Simulation summary

* theta-Al2O3, uniaxial strain ε = +1.2% along [001]: rigid-ion Morse (force field) E(ε) − E(0) 0.773 meV per atom, σ (uniaxial, tension positive) 2.277 GPa
* Rb3As5O9 (space group P31m): DFT (PBEsol) lowest zone-centre optic mode frequency (negative when imaginary) -37.95 1/cm, average ε∞ 3.125, directionally averaged long-wavelength refractive index 1.768, optical birefringence (extraordinary minus ordinary) -0.202
* Cs2Se3Sn (space group #12): r2SCAN meta-GGA formation enthalpy -1.1 eV per atom
* Al2BiLuO6 (space group #146): DFT (PBE) volume 11 A^3/atom
* ordered SbTa0.5Nb0.5S4, two-dimensional crystal, -0.5% equibiaxial in-plane strain: HSE06+D3(BJ)-ATM calculated VBM–CBM gap 0.0 eV
* ordered Al2Mg0.5Zn0.5O4 (space group #216), under biaxial strain of +1% in the (111) plane: DFT (PBE) calculated Eg^dir 4.113 eV
* D0a NbNi3, under biaxial strain of +1.2% in the (010) plane: r2SCAN meta-GGA longest Ni bond length in the first coordination shell 2.706 Å, strain along the (010) plane normal -0.877 %
* TiTaGeSi3 (space group C2), at 6 GPa: DFT (PBE) DOS near EF (about ±0.2 eV) 0.257 states/eV per atom
* AgF12LiSb2 (space group #166): DFT (PBEsol) volume 17 A^3/atom
* N2PbSi (space group #156), under biaxial strain of +1% in the (0001) plane: PBE+rVV10L mh* (harmonic average over directions) 0.449 mₑ
* InS (space group #187), cell parameters taken from InSe: PET-OMat-S+D3(BJ) (machine-learned potential) B0 14 GPa
* CrN5Ti3Zr (space group #107): DFT-LDA magnetic moment per atom 0.2 μB per atom